Computed values

Formula	Symmetry	Theory	Lowest ω_opt(Γ) (< 0 if imaginary) [cm⁻¹]
tetragonal SnCd2Ti	P4/mmm, #123	PET-OMAD-S (machine-learned potential)	87.69